Calculated properties

- B5PN2Sb2 (I-4m2): HSE06 (remark: doubtful: it includes the strain energy of another functional's geometry) formation energy from the elements 0.39 eV per atom
- ZrPt6Pd2 (Imm2): HSE06 formation energy from the elements -0.61 eV per atom